First-principles data

Nb at the (11-21)[1-100] symmetric tilt grain boundary of hcp Ru, substituting for Ru in the grain-boundary plane, one solute per 0.84 nm² of GB area
functional: r2SCAN
remark: this method missed its lab check
impurity segregation energy with respect to the substitutional position in bulk Ru (negative = attractive): -0.24 eV